ωB97M-V/C-PCM//B3LYP-D4 run on H2PO4⁻-assisted Si–O hydrolysis step in the aqueous etching of SiO2 (modeled by the SiF3-OSi(OH)3 cluster), extra explicit waters: 3, etchant: 1 M, mechanism: associative (remark: this method missed its lab check; the change with temperature is unreliable; a lower path may exist) finished: log10 of the Eyring rate per bond in s⁻¹ (80 °C, 1 mol/L of etchant) = 4.6, log10 of the Eyring rate per bond in s⁻¹ (160 °C, 1 mol/L of etchant) = 6.3
LC-ωPBE-D3(BJ)/SMD//B3LYP-D4 run on aqueous reaction of water with the SiGe model cluster GeH(OH)2-SiH3 that breaks the Ge–Si bond, +3 explicit H2O, pure H2O, direct, no adduct (remark: this method missed its lab check; the change with temperature is unreliable; ωB97M-V's barriers for Ge and SiGe are far above those from measured etch rates) finished: log10 of the Eyring rate per bond in s⁻¹ (80 °C, in pure water) = -14.7, log10 of the Eyring rate per bond in s⁻¹ (160 °C, in pure water) = -11.2
r²SCAN-D4/SMD//B3LYP-D4 run on the aqueous oxidation of the Si-Ge bond of SiHF2-GeH3 (a cluster model of SiGe) by H2O2, 3 further explicit waters, etchant at 1 mol/L, multistep oxidation (remark: this method missed its lab check; the change with temperature is unreliable; ωB97M-V's barriers for Ge and SiGe are far above those from measured etch rates) finished: log10 of the Eyring rate per bond in s⁻¹ (80 °C, 1 mol/L of etchant) = 7.9
r²SCAN-D4/SMD//B3LYP-D4 run on the aqueous cleavage of the Si-O bond of Si(OSiH3)(OH)2-OSiH3 (a cluster model of SiO2) by HF2⁻ with NH4⁺, 3 further explicit waters, etchant at 1 mol/L, its parts already together, associative path (remark: this method missed its lab check; the change with temperature is unreliable) finished: log10 of the Eyring rate per bond in s⁻¹ (80 °C, 1 mol/L of preassociated etchant) = 3.8
DLPNO-CCSD(T)/CBS//B3LYP-D4 plus ωB97M-V/SMD solvation run on aqueous cleavage of the Si-Sb bond of SiH2(OH)-SbH2 (a cluster model of antimony-doped silicon) by F⁻, extra explicit waters: 3, etchant: 1 M, mechanism: associative (remark: this method missed its lab check; the change with temperature is unreliable) finished: log10 of the Eyring rate per bond in s⁻¹ (80 °C, 1 mol/L of etchant) = 4.2
PBE0-D3(BJ)/SMD//B3LYP-D4 run on the aqueous cleavage of the Si-O bond of SiH-O at a corner of the cage Si4O6, whose other corners bear H (a cluster model of hydrogen silsesquioxane) by HF, 3 further explicit waters, etchant at 1 mol/L, associative path (remark: this method missed its lab check; the change with temperature is unreliable) finished: log10 of the Eyring rate per bond in s⁻¹ (80 °C, 1 mol/L of etchant) = 5.6
ωB97M-V/C-PCM//B3LYP-D4 run on the aqueous cleavage of the B-F bond of [B(OH)F2-F]⁻ by water (helped by HF), 3 further explicit waters, etchant at 1 mol/L, dissociative path (remark: this method missed its lab check; the change with temperature is unreliable; rough, as its top isn't a saddle) finished: log10 of the Eyring rate per bond in s⁻¹ (80 °C, 1 mol/L of etchant) = -0.7
ωB97M-V/C-PCM//B3LYP-D4 run on aqueous cleavage of the Si-O bond of SiH-O at a corner of the cage Si4O6, whose other corners bear H (a cluster model of hydrogen silsesquioxane) by HF with H3O⁺, 3 additional explicit water molecules, 1 M preassociated etchant, associative pathway (remark: this method missed its lab check; the change with temperature is unreliable) finished: log10 of the Eyring rate per bond in s⁻¹ (80 °C, 1 mol/L of preassociated etchant) = 2.4
LC-ωPBE-D3(BJ)/SMD//B3LYP-D4 run on aqueous Si-N scission with H3PO4 as the etching species (Si(CH3)2(NH2)-NHSiH3 cluster for SiCN), extra explicit waters: 3, etchant: 1 M, mechanism: associative (remark: this method missed its lab check; the change with temperature is unreliable; ωB97M-V's Si-N barriers are far below those from measured etch rates) finished: log10 of the Eyring rate per bond in s⁻¹ (80 °C, 1 mol/L of etchant) = 8.2, log10 of the Eyring rate per bond in s⁻¹ (160 °C, 1 mol/L of etchant) = 8.2
LC-ωPBE-D3(BJ)/SMD//B3LYP-D4 run on reaction of liquid water with Si(GeH3)2F-H (a cluster model of SiGe) that breaks the Si-H bond, in neat water with 3 additional explicit waters, associative route (remark: this method missed its lab check; the change with temperature is unreliable) finished: log10 of the Eyring rate per bond in s⁻¹ (80 °C, in pure water) = 0.1, log10 of the Eyring rate per bond in s⁻¹ (160 °C, in pure water) = 0.9
LC-ωPBE-D3(BJ)/SMD//B3LYP-D4 run on Si-H bond cleavage in SiH(GeH3)2-H (a cluster model of SiGe) by F⁻ in aqueous solution, extra explicit waters: 3, etchant: 1 M, mechanism: associative (remark: this method missed its lab check; the change with temperature is unreliable) finished: log10 of the Eyring rate per bond in s⁻¹ (80 °C, 1 mol/L of etchant) = -7.5
ωB97M-V/C-PCM//B3LYP-D4 run on hydrolytic cleavage of the silicon–carbon bond in Si(CH2SiH3)(OH)2-CH2SiH3 (a molecular model for SiC or SiCO) by liquid water, +3 explicit H2O, pure H2O, direct, no adduct (remark: this method missed its lab check; the change with temperature is unreliable) finished: log10 of the Eyring rate per bond in s⁻¹ (80 °C, in pure water) = -17.3, log10 of the Eyring rate per bond in s⁻¹ (160 °C, in pure water) = -13.5
ωB97M-V/C-PCM//B3LYP-D4 run on H2O2-mediated oxidation of the SiGe model compound Si(GeH3)2(OH)–H at the Si–H bond in water, stepwise oxidative pathway, 1 M etchant, 3 added explicit waters (remark: this method missed its lab check; the change with temperature is unreliable) finished: log10 of the Eyring rate per bond in s⁻¹ (80 °C, 1 mol/L of etchant) = -5.9
DLPNO-CCSD(T)/CBS//B3LYP-D4 plus ωB97M-V/SMD solvation run on aqueous cleavage of the Si-O bond of Si(OH)3-OC2H5 (a cluster model of deposited SiO2) by F⁻, extra explicit waters: 3, etchant: 1 M, mechanism: associative (remark: this method missed its lab check; the change with temperature is unreliable) finished: log10 of the Eyring rate per bond in s⁻¹ (80 °C, 1 mol/L of etchant) = -0.6
LC-ωPBE-D3(BJ)/SMD//B3LYP-D4 run on aqueous cleavage of the Si-N bond of Si(OH)3-NH2 (a cluster model of silicon nitride) by NH2OH (by its O), extra explicit waters: 3, etchant: 1 M, mechanism: associative (remark: this method missed its lab check; the change with temperature is unreliable; ωB97M-V's Si-N barriers are far below those from measured etch rates) finished: log10 of the Eyring rate per bond in s⁻¹ (80 °C, 1 mol/L of etchant) = 3.6
r²SCAN-D4/SMD//B3LYP-D4 run on the aqueous cleavage of the Ge-Ge bond of GeH(SiH3)2-GeH3 (a cluster model of SiGe) by HF, 3 further explicit waters, etchant at 1 mol/L, direct path with no adduct (remark: this method missed its lab check; the change with temperature is unreliable; ωB97M-V's barriers for Ge and SiGe are far above those from measured etch rates) finished: log10 of the Eyring rate per bond in s⁻¹ (80 °C, 1 mol/L of etchant) = -12.8
PBE0-D3(BJ)/SMD//B3LYP-D4 run on the aqueous cleavage of the Ga-O bond of Ga(OH)2(H2O)-OIn(OH)2(H2O) (a cluster model of an oxide of In, Ga, Zn or Sn, such as IGZO or ITO) by HF with H3O⁺, 3 further explicit waters, etchant at 1 mol/L, its parts already together, a path on which the metal first binds the new group (remark: this method missed its lab check; the change with temperature is unreliable; the metal has fewer neighbors than in many solids, so may react far more easily than its film; the metal may hold too few waters; ωB97M-V's barriers on metals are below measured ones; forms with a further bridge, which can be much lower, were left out) finished: log10 of the Eyring rate per bond in s⁻¹ (80 °C, 1 mol/L of preassociated etchant) = 5.7
r²SCAN-D4/SMD//B3LYP-D4 run on aqueous Sc(OH)F(H2O)-OSc(OH)2(H2O) + OH⁻ reaction (Sc–O cleavage, Sc2O3 cluster model), hydrolysis reaction, 3 additional explicit waters, etchant concentration 1 mol/L (remark: this method missed its lab check; the change with temperature is unreliable; the metal has fewer neighbors than in many solids, so may react far more easily than its film; the metal may hold too few waters; ωB97M-V's barriers on metals are below measured ones; forms with a further bridge, which can be much lower, were left out) finished: log10 of the Eyring rate per bond in s⁻¹ (80 °C, 1 mol/L of etchant) = 7.0
ωB97M-V/C-PCM//B3LYP-D4 run on the aqueous cleavage of the Ge-N bond of Ge(OH)3-NH2 (a cluster model of the oxidised surface of a nitride of Ge) by HF2⁻, 3 further explicit waters, etchant at 1 mol/L, associative path (remark: this method missed its lab check; the change with temperature is unreliable) finished: log10 of the Eyring rate per bond in s⁻¹ (80 °C, 1 mol/L of etchant) = 5.9
DLPNO-CCSD(T)/CBS//B3LYP-D4 plus ωB97M-V/SMD solvation run on aqueous cleavage of the Si-O bond of Si(OH)3-OH by OH⁻, extra explicit waters: 3, etchant: 1 M, mechanism: associative (remark: this method missed its lab check; the change with temperature is unreliable) finished: log10 of the Eyring rate per bond in s⁻¹ (80 °C, 1 mol/L of etchant) = 4.8
PBE0-D3(BJ)/SMD//B3LYP-D4 run on aqueous cleavage of the Si-O bond of Si(CH(CH3)2)(OH)2-OSiH3 (a cluster model of a low-k film or a silane's monolayer) by HF, extra explicit waters: 3, etchant: 1 M, mechanism: associative (remark: this method missed its lab check; the change with temperature is unreliable) finished: log10 of the Eyring rate per bond in s⁻¹ (80 °C, 1 mol/L of etchant) = 1.0
r²SCAN-D4/SMD//B3LYP-D4 run on rupture of the Si–N linkage of Si(NH2)3-NH2, a molecular model of silicon nitride, by HF together with HCl in aqueous medium, 3 additional explicit water molecules, 1 M preassociated etchant, associative pathway (remark: this method missed its lab check; the change with temperature is unreliable; ωB97M-V's Si-N barriers are far below those from measured etch rates) finished: log10 of the Eyring rate per bond in s⁻¹ (80 °C, 1 mol/L of preassociated etchant) = 6.6
ωB97M-V/C-PCM//B3LYP-D4 run on aqueous cleavage of the Si-C bond of Si(OH)3-CH2OH (a cluster model of a low-k film, as made or after a plasma) by HF2⁻, extra explicit waters: 3, etchant: 1 M, mechanism: associative (remark: this method missed its lab check; the change with temperature is unreliable; B3LYP-D4 and ωB97M-V disagree, so the saddle may be misplaced) finished: log10 of the Eyring rate per bond in s⁻¹ (80 °C, 1 mol/L of etchant) = -9.4
PBE0-D3(BJ)/SMD//B3LYP-D4 run on aqueous oxidation of the Si-H bond of Si(SiH3)(PH2)(OH)-H (a cluster model of silicon with phosphorus) by HO2⁻, stepwise oxidative pathway, 1 M etchant, 3 added explicit waters (remark: this method missed its lab check; the change with temperature is unreliable) finished: log10 of the Eyring rate per bond in s⁻¹ (80 °C, 1 mol/L of etchant) = 5.8
LC-ωPBE-D3(BJ)/SMD//B3LYP-D4 run on the aqueous oxidation of the Si-Si bond of Si(SiH3)(NH2)(OH)-SiH3 (a cluster model of silicon with nitrogen) by peracetic acid, 3 further explicit waters, etchant at 1 mol/L, multistep oxidation (remark: this method missed its lab check; the change with temperature is unreliable) finished: log10 of the Eyring rate per bond in s⁻¹ (80 °C, 1 mol/L of etchant) = 4.4
ωB97M-V/C-PCM//B3LYP-D4 run on aqueous oxidation of the Si-Si bond of Si(OH)3-SiH2BH3⁻ (a cluster model of boron-doped silicon) by peracetic acid, 3 extra explicit waters, c(etchant) = 1 mol/L, oxidation in one step (remark: this method missed its lab check; the change with temperature is unreliable) finished: log10 of the Eyring rate per bond in s⁻¹ (80 °C, 1 mol/L of etchant) = -3.1
ωB97M-V/C-PCM//B3LYP-D4 run on the aqueous cleavage of the Si-N bond of Si(CH3)3-NHSiH3 (a cluster model of SiCN) by OH⁻, 3 further explicit waters, etchant at 1 mol/L, associative path (remark: this method missed its lab check; the change with temperature is unreliable; ωB97M-V's Si-N barriers are far below those from measured etch rates) finished: log10 of the Eyring rate per bond in s⁻¹ (80 °C, 1 mol/L of etchant) = -2.9
ωB97M-V/C-PCM//B3LYP-D4 run on Ti–O bond cleavage in Ti(OH)2F-OTi(OH)3 (a cluster model of TiO2) by H2O2 in aqueous solution with the reagent's O–O bond left intact, microsolvated by 3 extra waters, 1 mol/L etchant, metal binds the entering ligand first (remark: this method missed its lab check; the change with temperature is unreliable; the metal has fewer neighbors than in many solids, so may react far more easily than its film; the metal may hold too few waters; ωB97M-V's barriers on metals are below measured ones; forms with a further bridge, which can be much lower, were left out) finished: log10 of the Eyring rate per bond in s⁻¹ (80 °C, 1 mol/L of etchant) = 4.6
LC-ωPBE-D3(BJ)/SMD//B3LYP-D4 run on aqueous cleavage of the Si-Si bond of Si(SiH3)(CH3)(OH)-SiH3 (a cluster model of silicon with carbon) by HF, extra explicit waters: 3, etchant: 1 M, mechanism: associative (remark: this method missed its lab check; the change with temperature is unreliable) finished: log10 of the Eyring rate per bond in s⁻¹ (80 °C, 1 mol/L of etchant) = -3.8
r²SCAN-D4/SMD//B3LYP-D4 run on the aqueous cleavage of the B-O bond of B(OH)2-OB(OH)2 (a cluster model of B2O3) by HF with H3O⁺, 3 further explicit waters, etchant at 1 mol/L, its parts already together, associative path (remark: this method missed its lab check; the change with temperature is unreliable) finished: log10 of the Eyring rate per bond in s⁻¹ (80 °C, 1 mol/L of preassociated etchant) = 4.6
PBE0-D3(BJ)/SMD//B3LYP-D4 run on aqueous cleavage of the Si-O bond of SiH(OH)2-OSiH3 (a cluster model of hydrogen silsesquioxane) by acid hydrolysis with H3O⁺, extra explicit waters: 3, etchant: 1 M, mechanism: associative (remark: this method missed its lab check; the change with temperature is unreliable; probably too high, as the hydronium must stay beside the bond) finished: log10 of the Eyring rate per bond in s⁻¹ (80 °C, 1 mol/L of etchant) = -1.2, log10 of the Eyring rate per bond in s⁻¹ (160 °C, 1 mol/L of etchant) = -0.5
r²SCAN-D4/SMD//B3LYP-D4 run on Ge–O bond breaking by H3PO4(aq) in the oxide of SiGe modeled as a Ge(OH)3-OSi(OH)3 cluster, extra explicit waters: 3, etchant: 1 M, mechanism: associative (remark: this method missed its lab check; the change with temperature is unreliable) finished: log10 of the Eyring rate per bond in s⁻¹ (80 °C, 1 mol/L of etchant) = 6.5, log10 of the Eyring rate per bond in s⁻¹ (160 °C, 1 mol/L of etchant) = 5.4